Task: estimate the hybrid DFT (HSE06) result for a nitrogen-vacancy complex (Vac_Ge–N_Ge) in germanium-I (at the measured lattice, charge -2, spin 1/2, about Cs symmetry, nucleus: Ge with 4 Ge at 2.46 to 2.53 Å, 2.53 Å from the atom with the most spin, mean of 2 alike) (remark: probably depends on the cell's size; sensitive to the k-mesh; the isotropic part lacks core polarization).
Answer: isotropic ⁷³Ge hyperfine coupling a -30.1 MHz and axial ⁷³Ge hyperfine coupling b (A∥ = a + 2b) -3.63 MHz